First-principles data

| Compound | Symmetry | Case | Theory | Remark | Result |
|---|---|---|---|---|---|
| MgZn₃Sn₂O₈ | No. 12 | neutral V_{Sn} defect, 28 atoms per supercell | PBEsol | - | total spin moment ms of the cell 4 μ_B; largest local spin magnetic moment μ_spin 0.665 μ_B |
| La₃Zn₂ | No. 139 | (101) slab, t_film = 7.3 Å | HSE06 | - | DOS within ~0.2 eV of EF 0.671 states/eV per atom |
| IrPdNi₄Ge₄Si₂ | No. 107 | - | MACE-MPA-0 (machine-learned potential) | - | formation energy per atom -0.21 eV per atom |
| MoTe₂ | No. 187 | two-dimensional crystal, 2 layers thick | PBEsol+DMFT | - | largest long-lived d-shell local moment in the paramagnetic state 0.000 μ_B; largest instantaneous d-shell magnetic moment 1.785 μ_B |
| CaCoNiSi2 | I-4m2 | - | PBEsol | - | lowest q = 0 optical phonon frequency ν_opt (minus sign if imaginary) 195.3 cm-1 |
| ordered Hf₀.₄Zr₀.₆N | No. 139 | (110) slab, t_film = 9.1 Å | HISS | doubtful | vacuum work function 1.74 eV |
| Re2SSe2Te | P-1 | sheet, 1 layer | r2SCAN+D3(BJ) | - | E_vac − E_CBM 3.94 eV |
| Sn₃S₄Se₂ | No. 12 | two-dimensional crystal, 1 ML | PET-MAD-S 1.6+D3(BJ) (machine-learned potential) | - | formation energy per atom -0.47 eV per atom |
| Pd₁₃Ag₃ | No. 38 | Cu_{Pd} defect (site 5 of 7), 1 out of 26 | r2SCAN+D3(BJ)-ATM | - | DOS within ~0.4 eV of EF 1.286 states/eV per atom |
| CaBiS₂Cl | No. 12 | (100) slab, t_film = 6.6 Å | HSE06 | - | valence band maximum below the vacuum level 5.96 eV |
| Pb₅Cd₂Se₂Te₅ | No. 8 | As_{Te} defect (site 4 of 5), 1 out of 15 | r2SCAN | - | calculated highest occupied to lowest unoccupied eigenvalue gap 0.000 eV |
| Ti2Al | P-62m | (10-10) surface, 4.3 Å film | r2SCAN | - | DOS within ~0.2 eV of EF 0.826 states/eV per atom |